Relaxed structures from a DFT study of these cases:
- N on Si's site with added H near the interface of nitrided SiO2 on Si(001)
- N on Si's site near the interface of nitrided SiO2 on Si(001)

They can include metastable forms and reference structures, such as a clean host or a free molecule. Learned potentials proposed many of the starting structures, and made any amorphous part.

A periodic cell (H6N10O79Si168, charge +2), relaxed in HSE06:
263
Lattice="12.1738 0 0 0 12.1738 0 0.1774 0.0424 29.7856" pbc="T T T"
O 0.754 5.757 0.174
O 4.886 9.834 0.2
Si 10.708 11.736 0.343
Si 1.62 0.296 0.379
O 7.23 2.579 0.361
Si 8.774 3.048 0.576
Si 4.04 5.374 0.587
Si 10.779 7.874 0.617
Si 6.378 10.368 0.629
Si 5.792 1.908 0.694
O 1.303 3.41 0.692
Si 3.436 9.27 0.734
Si 8.509 6.982 0.75
Si 0.085 6.337 1.586
Si 9.808 1.262 1.758
Si 1.424 2.199 1.779
Si 10.953 9.878 1.815
Si 4.869 3.657 1.933
Si 8.625 4.956 1.916
Si 3.77 7.286 1.9
Si 7.364 8.638 1.914
Si 6.114 0.03 2.032
Si 2.432 10.932 1.973
Si 11.655 1.834 3.129
Si 10.574 5.435 3.114
Si 1.854 6.75 3.144
Si 8.043 0.61 3.237
Si 6.752 4.312 3.224
Si 3.096 2.956 3.278
Si 5.577 7.91 3.257
Si 9.182 9.279 3.254
Si 0.607 10.296 3.252
Si 4.251 11.628 3.32
Si 0.05 0.013 4.547
Si 11.069 3.643 4.543
Si 2.444 4.874 4.499
Si 9.871 7.323 4.458
Si 7.393 2.462 4.558
Si 6.165 6.098 4.617
Si 1.266 8.502 4.595
Si 4.921 9.747 4.587
Si 3.715 1.23 4.712
Si 8.597 11.017 4.675
Si 9.223 3.074 5.91
Si 0.678 4.269 5.926
Si 4.284 5.477 5.89
Si 8.044 6.714 5.881
Si 11.621 7.91 5.929
Si 3.103 9.121 5.933
Si 1.85 0.603 5.972
Si 5.589 1.838 5.971
Si 6.751 10.359 5.96
Si 10.447 11.599 5.979
Si 9.819 1.26 7.299
Si 1.275 2.458 7.3
Si 4.931 3.678 7.28
Si 8.621 4.907 7.278
Si 0.065 6.093 7.286
Si 3.706 7.291 7.281
Si 7.406 8.514 7.281
Si 11.044 9.739 7.301
Si 2.49 10.935 7.298
Si 6.154 12.169 7.327
Si 7.998 0.605 8.645
Si 3.108 3.058 8.646
Si 6.763 4.311 8.621
Si 5.546 7.907 8.619
Si 11.636 1.861 8.666
Si 10.432 5.514 8.662
Si 1.888 6.697 8.654
Si 9.231 9.113 8.661
Si 0.698 10.31 8.675
Si 4.314 11.534 8.661
Si 7.386 2.467 9.949
Si 3.702 1.212 9.974
Si 11.047 3.701 10.009
Si 2.528 4.891 10.023
Si 6.161 6.123 10.015
Si 4.903 9.69 10.029
Si 8.601 10.939 9.986
Si 0.075 12.171 9.973
Si 9.857 7.312 10.078
Si 1.284 8.486 10.06
Si 1.913 0.546 11.346
Si 5.546 1.814 11.277
Si 9.203 3.09 11.31
Si 6.762 10.315 11.316
Si 10.448 11.522 11.317
Si 0.703 4.294 11.378
Si 4.333 5.551 11.403
Si 7.98 6.735 11.378
Si 11.691 7.891 11.499
Si 3.084 9.053 11.452
Si 9.835 1.222 12.56
Si 5.041 3.697 12.649
Si 6.134 12.161 12.602
Si 1.287 2.423 12.666
Si 8.555 4.879 12.699
Si 7.364 8.549 12.75
Si 11.038 9.771 12.788
Si 2.439 10.906 12.761
Si 0.158 6.024 12.887
Si 3.707 7.276 12.93
Si 7.997 0.642 13.835
Si 3.308 2.721 13.787
Si 11.646 1.746 13.978
Si 4.338 11.5 13.968
Si 6.786 4.26 14.125
Si 10.358 5.501 14.06
Si 9.183 9.181 14.097
Si 5.587 7.978 14.195
Si 0.644 10.357 14.229
Si 1.937 6.553 14.437
Si 10.84 3.538 15.232
Si 7.494 2.366 15.313
Si 8.586 11.136 15.298
Si 3.891 1.15 15.368
Si 9.729 7.3 15.409
Si 6.055 6.025 15.489
Si 4.998 9.89 15.548
Si 12.245 0.104 15.561
Si 1.171 8.507 15.639
H 0.192 4.116 15.734
N 2.531 5.273 15.684
Si 5.877 1.28 16.611
Si 1.488 4.243 16.625
Si 3.957 5.881 16.615
Si 1.974 1.039 16.684
Si 9.418 2.39 16.72
Si 7.838 6.964 16.739
Si 6.682 11.214 16.678
Si 10.166 12.179 16.709
Si 3.177 8.979 16.8
Si 11.341 8.1 16.903
H 10.784 9.483 16.91
O 1.792 2.69 16.962
O 3.721 7.44 16.962
O 7.179 8.485 17.019
H 5.613 1.866 17.949
O 0.899 4.995 17.898
O 2.302 0.138 18.015
O 9.055 3.237 18.096
O 3.926 5.146 18.071
N 9.992 11.366 18.243
N 7.223 10.812 18.332
N 3.031 9.601 18.424
O 0.441 10.549 18.381
Si 7.031 9.119 18.528
Si 1.973 10.914 18.817
Si 8.398 6.705 19.017
O 5.562 8.798 19.064
Si 8.498 11.685 19.09
O 8.211 1.117 19.228
Si 11.227 10.61 19.227
Si 11.16 7.504 19.254
O 8.135 8.297 19.394
Si 8.388 2.714 19.498
Si 0.837 5.267 19.51
O 7.135 5.855 19.517
Si 3.741 5.613 19.648
Si 4.051 8.789 19.601
N 9.935 6.232 19.656
O 0.4 6.816 19.697
O 6.907 3.303 19.825
O 3.683 7.22 19.812
O 11.843 4.338 20.114
O 2.304 5.017 20.116
N 10.972 9.054 20.056
O 2.002 11.135 20.405
O 11.354 11.735 20.398
Si 6.525 4.738 20.499
O 4.922 4.929 20.505
O 8.776 11.184 20.6
Si 10.366 4.803 20.661
N 9.381 3.322 20.783
O 3.987 9.613 20.986
Si 10.097 11.705 21.427
Si 2.899 10.619 21.656
Si 10.728 9.045 21.807
O 7.276 4.988 21.905
O 9.827 0.935 22.06
O 10.572 5.332 22.188
O 9.415 8.224 22.243
Si 9.296 2.424 22.312
O 3.491 11.957 22.317
O 10.482 10.529 22.429
O 12.024 8.494 22.594
O 2.108 9.762 22.749
O 7.839 2.244 23.023
O 5.844 0.521 23.093
O 10.376 3.033 23.32
Si 7.022 5.651 23.366
Si 11.009 4.498 23.519
O 5.427 5.536 23.452
O 7.423 7.213 23.494
Si 4.313 0.327 23.586
O 0.436 4.427 23.624
Si 0.925 9.132 23.631
Si 8.714 8.18 23.72
Si 6.985 1.238 23.994
O 2.895 5.265 24.027
O 3.854 1.774 24.18
O 8.36 9.656 24.311
O 7.789 4.786 24.5
O 7.926 0.086 24.568
Si 4.374 5.444 24.647
O 1.414 7.931 24.588
O 0.348 10.284 24.586
Si 1.577 4.656 24.738
H 9.63 7.538 24.655
O 4.165 11.397 24.757
O 10.354 5.069 24.872
O 10.27 11.43 25.104
O 6.189 1.97 25.238
Si 8.712 10.998 25.17
Si 4.634 2.472 25.451
O 4.673 4.092 25.485
O 4.552 6.796 25.507
O 1.896 3.32 25.576
Si 8.968 4.659 25.617
Si 11.645 10.921 25.768
O 1.081 5.676 25.862
O 5.356 9.399 25.922
Si 0.884 7.248 25.959
O 11.488 7.461 26.228
Si 4.359 10.664 26.168
O 9.069 3.174 26.254
Si 5.262 7.872 26.487
O 0.326 12.067 26.507
O 2.981 10.02 26.741
O 8.341 10.785 26.726
O 8.695 5.675 26.816
N 3.79 2.07 26.921
O 6.733 7.383 26.857
O 11.257 9.887 26.939
Si 2.301 2.945 27.099
O 1.679 7.809 27.232
O 9.213 8.203 27.276
Si 10.809 8.406 27.341
O 4.848 11.766 27.266
O 10.81 1.538 27.504
Si 8.15 7.013 27.504
Si 9.399 2.299 27.588
H 7.277 1.367 27.743
O 1.172 2.019 27.743
Si 2.859 8.747 27.744
Si 12.242 0.865 27.776
N 8.24 1.076 27.847
O 4.274 7.947 27.769
Si 4.216 0.864 28.068
O 2.339 4.244 28.09
Si 8.443 11.579 28.135
O 11.337 8.076 28.819
O 9.521 3.332 28.851
O 9.864 11.368 28.912
O 2.958 0.436 28.998
O 5.349 1.487 29.041
O 7.981 6.758 29.078
O 7.313 10.888 29.064
H 5.129 5.62 29.219
O 2.573 9.181 29.261
N 0.217 0.126 29.362
Si 2.097 4.692 29.642

A periodic cell (H6N10O79Si168, charge +1, net moment 1 μB), relaxed in HSE06:
263
Lattice="12.1738 0 0 0 12.1738 0 0.1774 0.0424 29.7856" pbc="T T T"
O 0.751 5.748 0.174
O 4.887 9.826 0.195
Si 10.707 11.731 0.347
Si 1.62 0.291 0.384
O 7.229 2.571 0.355
Si 8.773 3.041 0.579
Si 4.038 5.366 0.59
Si 10.779 7.867 0.618
Si 6.378 10.361 0.631
Si 5.791 1.904 0.697
O 1.304 3.398 0.686
Si 3.437 9.264 0.735
Si 8.508 6.977 0.752
Si 0.083 6.329 1.589
Si 9.807 1.255 1.761
Si 1.424 2.193 1.783
Si 10.954 9.872 1.815
Si 4.869 3.651 1.937
Si 8.623 4.949 1.916
Si 3.769 7.279 1.9
Si 7.364 8.632 1.916
Si 6.114 0.024 2.032
Si 2.435 10.925 1.974
Si 11.656 1.827 3.131
Si 10.572 5.426 3.113
Si 1.854 6.742 3.145
Si 8.043 0.603 3.24
Si 6.753 4.305 3.228
Si 3.096 2.949 3.281
Si 5.577 7.902 3.259
Si 9.183 9.272 3.256
Si 0.61 10.288 3.252
Si 4.253 11.622 3.324
Si 11.07 3.636 4.545
Si 2.445 4.868 4.503
Si 9.871 7.314 4.456
Si 0.055 12.179 4.547
Si 7.393 2.455 4.562
Si 6.165 6.092 4.621
Si 1.267 8.494 4.597
Si 4.922 9.739 4.589
Si 3.716 1.223 4.716
Si 8.599 11.01 4.677
Si 9.225 3.067 5.913
Si 0.679 4.26 5.93
Si 4.285 5.47 5.894
Si 8.046 6.707 5.883
Si 11.62 7.897 5.925
Si 3.104 9.113 5.936
Si 1.852 0.595 5.977
Si 5.59 1.831 5.977
Si 6.752 10.352 5.963
Si 10.453 11.59 5.976
Si 9.829 1.25 7.295
Si 1.278 2.451 7.306
Si 4.931 3.672 7.287
Si 8.622 4.9 7.281
Si 0.067 6.085 7.289
Si 3.706 7.283 7.285
Si 7.407 8.506 7.285
Si 11.044 9.723 7.294
Si 2.492 10.926 7.302
Si 6.156 12.16 7.331
Si 8.011 0.598 8.637
Si 6.766 4.302 8.625
Si 5.548 7.898 8.623
Si 11.638 1.851 8.671
Si 3.11 3.05 8.657
Si 10.435 5.504 8.665
Si 1.891 6.684 8.66
Si 9.234 9.106 8.663
Si 0.692 10.294 8.665
Si 4.314 11.532 8.668
Si 7.39 2.449 9.941
Si 3.705 1.205 9.985
Si 11.055 3.696 10.016
Si 2.53 4.884 10.037
Si 6.157 6.113 10.021
Si 4.903 9.683 10.03
Si 8.603 10.933 9.988
Si 0.08 12.149 9.961
Si 9.861 7.306 10.081
Si 1.288 8.478 10.06
Si 1.892 0.548 11.336
Si 5.557 1.833 11.273
Si 9.202 3.086 11.305
Si 6.76 10.317 11.318
Si 10.451 11.52 11.313
Si 0.71 4.271 11.396
Si 4.343 5.528 11.42
Si 7.981 6.729 11.377
Si 11.697 7.886 11.505
Si 3.083 9.05 11.457
Si 9.837 1.223 12.559
Si 6.123 12.167 12.595
Si 1.33 2.398 12.66
Si 5.002 3.65 12.654
Si 8.547 4.872 12.701
Si 7.363 8.546 12.747
Si 11.045 9.772 12.79
Si 2.445 10.912 12.751
Si 0.167 6.019 12.894
Si 3.706 7.268 12.929
Si 7.992 0.644 13.822
Si 3.229 2.899 13.915
Si 11.659 1.764 13.954
Si 4.334 11.51 13.976
Si 6.758 4.253 14.104
Si 10.358 5.501 14.056
Si 9.183 9.185 14.092
Si 5.588 7.971 14.196
Si 0.65 10.382 14.227
Si 1.933 6.581 14.456
Si 10.847 3.539 15.224
Si 3.879 1.171 15.309
Si 7.484 2.37 15.303
Si 8.587 11.144 15.289
Si 9.726 7.302 15.404
Si 6.042 6.014 15.486
Si 5.004 9.893 15.521
Si 12.255 0.135 15.555
Si 1.181 8.538 15.639
H 0.205 4.12 15.729
N 2.493 5.388 15.765
Si 5.848 1.282 16.584
Si 1.493 4.26 16.63
Si 3.951 5.927 16.64
Si 2.002 1.063 16.674
Si 9.413 2.398 16.702
Si 7.829 6.958 16.728
Si 6.676 11.225 16.66
Si 10.171 12.191 16.693
Si 3.196 9.01 16.799
Si 11.345 8.108 16.892
H 10.78 9.487 16.92
O 1.81 2.711 16.978
O 3.774 7.491 17.007
O 7.168 8.477 17.021
H 5.62 1.861 17.933
O 0.873 4.964 17.923
O 2.297 0.164 18.022
O 9.052 3.239 18.089
O 3.934 5.181 18.094
N 9.995 11.38 18.236
N 7.225 10.819 18.319
N 3.044 9.633 18.428
O 0.446 10.558 18.381
Si 7.034 9.127 18.52
Si 1.977 10.939 18.812
Si 8.4 6.713 19.005
O 5.575 8.813 19.091
Si 8.497 11.693 19.075
O 8.208 1.123 19.238
Si 11.162 7.509 19.24
Si 11.228 10.619 19.214
O 8.146 8.307 19.383
Si 8.385 2.722 19.488
Si 0.836 5.269 19.522
O 7.136 5.876 19.531
Si 4.056 8.812 19.602
Si 3.741 5.639 19.664
N 9.935 6.237 19.655
O 0.399 6.822 19.699
O 6.906 3.318 19.822
O 3.681 7.246 19.84
N 10.973 9.06 20.048
O 2.305 5.039 20.135
O 11.848 4.351 20.158
O 1.996 11.154 20.406
O 11.352 11.739 20.395
Si 6.524 4.751 20.498
O 4.923 4.951 20.523
O 8.773 11.187 20.588
Si 10.36 4.815 20.666
N 9.377 3.329 20.78
O 3.988 9.636 20.992
Si 10.091 11.707 21.414
Si 2.891 10.634 21.651
Si 10.724 9.051 21.792
O 7.277 4.986 21.909
O 9.821 0.935 22.058
O 10.546 5.341 22.201
O 9.411 8.229 22.235
Si 9.295 2.426 22.302
O 3.479 11.97 22.325
O 10.474 10.533 22.421
O 12.015 8.499 22.591
O 2.1 9.774 22.746
O 7.841 2.246 23.027
O 5.841 0.527 23.093
O 10.376 3.031 23.316
Si 7.025 5.649 23.366
Si 11.001 4.5 23.519
O 5.43 5.539 23.458
O 7.428 7.211 23.501
Si 4.31 0.333 23.587
O 0.43 4.434 23.625
Si 0.918 9.137 23.623
Si 8.719 8.181 23.713
Si 6.985 1.242 23.993
O 2.895 5.261 24.025
O 3.853 1.78 24.184
O 8.361 9.655 24.312
O 7.788 4.784 24.504
O 7.919 0.084 24.571
Si 4.373 5.444 24.647
H 9.641 7.541 24.645
O 1.411 7.935 24.58
O 0.343 10.284 24.586
Si 1.574 4.657 24.734
O 4.169 11.402 24.759
O 10.354 5.059 24.882
O 10.267 11.432 25.106
O 6.189 1.973 25.239
Si 8.71 10.997 25.169
Si 4.634 2.475 25.454
O 4.671 4.095 25.49
O 4.545 6.8 25.506
O 1.891 3.322 25.575
Si 8.964 4.652 25.621
Si 11.641 10.919 25.769
O 1.088 5.681 25.86
O 5.357 9.4 25.922
Si 0.884 7.253 25.952
O 11.489 7.46 26.224
Si 4.361 10.666 26.169
O 9.063 3.166 26.257
Si 5.261 7.873 26.486
O 0.325 12.061 26.51
O 2.983 10.023 26.741
O 8.341 10.78 26.726
O 8.689 5.667 26.821
N 3.788 2.071 26.922
O 6.73 7.379 26.854
O 11.252 9.883 26.937
Si 2.297 2.945 27.098
O 1.678 7.816 27.224
O 9.211 8.196 27.27
Si 10.807 8.401 27.34
O 4.848 11.768 27.267
O 10.807 1.531 27.502
Si 8.147 7.009 27.504
Si 9.397 2.292 27.592
O 1.168 2.016 27.737
Si 2.859 8.749 27.743
Si 12.241 0.86 27.779
H 7.275 1.362 27.763
O 4.273 7.948 27.767
N 8.239 1.069 27.85
Si 4.214 0.866 28.07
O 2.335 4.242 28.088
Si 8.444 11.571 28.137
O 11.334 8.068 28.816
O 9.522 3.325 28.853
O 9.866 11.361 28.91
O 2.954 0.436 28.995
O 5.347 1.487 29.041
O 7.976 6.759 29.077
O 7.313 10.878 29.063
H 5.122 5.609 29.216
O 2.573 9.179 29.26
N 0.216 0.123 29.363
Si 2.096 4.686 29.645

A periodic cell (H6N10O79Si168), relaxed in HSE06:
263
Lattice="12.1738 0 0 0 12.1738 0 0.1774 0.0424 29.7856" pbc="T T T"
O 0.745 5.761 0.173
O 4.873 9.858 0.191
O 7.212 2.611 0.328
Si 10.699 11.75 0.349
Si 1.611 0.313 0.384
Si 8.76 3.067 0.572
Si 4.025 5.398 0.59
Si 10.771 7.901 0.643
Si 6.368 10.386 0.629
Si 5.779 1.93 0.678
O 1.295 3.404 0.658
Si 3.426 9.291 0.741
Si 8.504 7 0.766
Si 0.08 6.355 1.591
Si 9.791 1.284 1.758
Si 1.408 2.223 1.782
Si 10.938 9.908 1.839
Si 4.857 3.68 1.929
Si 8.618 4.975 1.925
Si 3.756 7.311 1.91
Si 7.35 8.662 1.92
Si 6.102 0.059 2.023
Si 2.416 10.955 1.976
Si 11.635 1.877 3.131
Si 10.562 5.472 3.13
Si 8.022 0.648 3.243
Si 6.737 4.348 3.228
Si 1.837 6.79 3.158
Si 3.078 2.999 3.277
Si 5.559 7.949 3.271
Si 9.157 9.318 3.272
Si 0.591 10.343 3.273
Si 4.231 11.675 3.315
Si 2.431 4.917 4.514
Si 9.855 7.367 4.481
Si 0.027 0.067 4.562
Si 7.38 2.507 4.567
Si 11.055 3.682 4.561
Si 6.15 6.136 4.628
Si 1.248 8.548 4.614
Si 4.89 9.798 4.589
Si 3.699 1.278 4.713
Si 8.569 11.062 4.69
Si 9.204 3.121 5.931
Si 0.664 4.318 5.944
Si 4.269 5.527 5.909
Si 8.024 6.757 5.903
Si 1.833 0.667 5.98
Si 5.57 1.902 5.976
Si 11.601 7.972 5.957
Si 3.081 9.182 5.955
Si 6.706 10.425 5.966
Si 10.415 11.663 5.995
Si 6.133 0.073 7.34
Si 9.793 1.316 7.339
Si 1.263 2.513 7.326
Si 4.914 3.732 7.307
Si 8.601 4.948 7.309
Si 0.044 6.146 7.304
Si 3.685 7.346 7.297
Si 7.359 8.577 7.273
Si 11.026 9.818 7.325
Si 2.47 11.011 7.316
Si 5.524 7.958 8.643
Si 9.168 9.21 8.637
Si 7.957 0.687 8.691
Si 11.622 1.921 8.694
Si 3.092 3.122 8.681
Si 6.743 4.353 8.664
Si 10.416 5.563 8.688
Si 1.866 6.758 8.672
Si 0.676 10.425 8.708
Si 4.29 11.648 8.675
Si 3.675 1.297 10.043
Si 7.333 2.523 10.04
Si 11.043 3.749 10.048
Si 9.767 7.407 10.018
Si 1.25 8.573 10.044
Si 4.898 9.795 9.994
Si 8.586 11.019 10.018
Si 0.092 0.108 10.062
Si 2.496 4.954 10.054
Si 6.132 6.166 10.052
Si 9.198 3.13 11.349
Si 6.736 10.387 11.334
Si 5.476 1.918 11.402
Si 0.69 4.36 11.434
Si 4.305 5.591 11.445
Si 7.968 6.761 11.4
Si 11.566 8.03 11.395
Si 3.074 9.21 11.385
Si 10.425 11.638 11.36
Si 1.893 0.76 11.486
Si 6.106 0.033 12.66
Si 9.882 1.318 12.662
Si 8.611 4.924 12.74
Si 12.121 6.184 12.713
Si 7.35 8.592 12.745
Si 4.921 3.761 12.816
Si 3.684 7.439 12.811
Si 11.014 9.867 12.794
Si 2.421 11.013 12.764
Si 1.342 2.621 12.908
Si 7.993 0.692 13.863
Si 1.7 6.963 14.022
Si 4.309 11.498 14.034
Si 11.63 1.977 14.131
Si 6.823 4.236 14.099
Si 9.17 9.221 14.098
Si 10.423 5.377 14.15
Si 5.567 7.983 14.178
Si 0.619 10.523 14.249
Si 3.225 3.196 14.366
H 1.959 5.792 14.871
Si 9.764 7.284 15.318
Si 8.589 11.17 15.309
Si 3.868 1.167 15.36
Si 7.482 2.379 15.387
Si 6.18 6.024 15.444
Si 0.094 0.242 15.604
Si 11.268 3.711 15.633
Si 1.114 8.635 15.569
Si 4.973 9.82 15.586
N 3.139 4.289 15.839
Si 4.126 5.594 16.498
Si 5.835 1.262 16.619
Si 9.489 2.518 16.613
Si 10.172 0.085 16.698
Si 7.927 6.971 16.697
Si 3.158 8.71 16.744
Si 6.667 11.203 16.682
Si 2.097 0.875 16.823
O 3.524 7.074 16.815
Si 11.319 8.095 16.846
O 7.263 8.483 16.997
H 10.709 9.449 16.966
Si 2.341 3.906 17.296
O 2.104 2.361 17.62
H 5.595 1.794 17.988
O 1.181 4.807 17.952
O 2.476 11.948 17.975
O 9.061 3.232 18.088
O 3.743 4.831 18.103
N 10.015 11.359 18.225
N 7.231 10.78 18.347
N 2.994 9.273 18.41
O 0.446 10.409 18.359
Si 7.069 9.086 18.501
Si 1.999 10.632 18.785
Si 8.404 6.653 18.983
O 5.589 8.711 18.994
Si 8.525 11.649 19.068
Si 11.17 7.446 19.184
Si 11.228 10.55 19.18
O 8.237 1.07 19.252
O 8.134 8.238 19.399
Si 8.425 2.665 19.454
Si 0.869 5.189 19.505
O 7.138 5.796 19.505
N 9.941 6.179 19.632
O 0.418 6.737 19.611
Si 4.1 8.619 19.563
Si 3.732 5.439 19.721
O 6.941 3.23 19.835
O 3.82 7.027 19.757
N 10.978 8.984 20.029
O 11.851 4.284 20.087
O 2.293 4.954 20.266
O 2.028 10.886 20.38
O 11.401 11.654 20.376
Si 6.569 4.66 20.485
O 4.949 4.755 20.497
Si 10.373 4.755 20.621
O 8.81 11.136 20.584
N 9.4 3.276 20.767
O 4.028 9.414 20.973
Si 10.136 11.653 21.393
Si 2.949 10.443 21.631
Si 10.746 8.994 21.768
O 7.28 4.951 21.907
O 9.882 0.886 22.045
O 10.582 5.288 22.155
O 9.439 8.176 22.243
Si 9.322 2.368 22.275
O 3.537 11.805 22.27
O 10.502 10.476 22.406
O 12.045 8.456 22.576
O 2.18 9.633 22.781
O 7.859 2.181 22.988
O 5.852 0.456 23.055
O 10.374 2.993 23.313
O 5.415 5.556 23.426
Si 7.017 5.633 23.353
Si 4.322 0.236 23.539
Si 10.995 4.465 23.492
O 7.439 7.188 23.493
O 0.424 4.408 23.626
Si 0.932 9.085 23.627
Si 8.738 8.149 23.712
Si 6.989 1.189 23.952
O 2.878 5.272 24.017
O 3.84 1.685 24.129
O 8.378 9.622 24.314
O 7.753 4.765 24.508
O 0.375 10.281 24.549
O 7.921 0.045 24.555
Si 4.368 5.419 24.622
O 1.364 7.894 24.624
Si 1.568 4.643 24.729
H 9.646 7.511 24.659
O 4.181 11.338 24.741
O 10.328 5.047 24.837
O 10.282 11.412 25.076
O 6.174 1.923 25.183
Si 8.727 10.972 25.159
Si 4.614 2.412 25.392
O 4.662 4.034 25.402
O 4.552 6.743 25.528
O 1.913 3.304 25.551
Si 8.952 4.646 25.605
Si 11.659 10.902 25.734
O 1.075 5.637 25.879
O 5.351 9.36 25.935
Si 0.858 7.206 25.996
Si 4.353 10.628 26.166
O 9.056 3.166 26.251
O 11.465 7.388 26.291
Si 5.252 7.833 26.502
O 0.321 12.045 26.5
O 2.971 9.982 26.727
O 8.364 10.78 26.72
O 8.699 5.671 26.803
N 3.785 2.043 26.883
O 6.722 7.352 26.877
O 11.267 9.848 26.884
Si 2.304 2.933 27.081
O 1.666 7.778 27.255
O 9.198 8.201 27.278
O 4.825 11.742 27.26
Si 10.795 8.396 27.354
O 10.802 1.528 27.48
Si 8.15 6.999 27.511
Si 9.394 2.294 27.588
O 1.159 2.014 27.704
Si 12.234 0.855 27.764
H 7.272 1.369 27.806
O 4.257 7.918 27.777
Si 2.847 8.726 27.753
N 8.237 1.07 27.851
Si 4.209 0.856 28.055
O 2.348 4.229 28.078
Si 8.447 11.572 28.133
O 9.522 3.332 28.844
O 11.318 8.127 28.841
O 9.87 11.361 28.903
O 2.946 0.458 28.99
O 5.345 1.493 29.016
O 7.994 6.747 29.083
O 7.308 10.886 29.053
H 5.109 5.648 29.218
O 2.569 9.191 29.259
N 0.208 0.139 29.355
Si 2.091 4.698 29.632
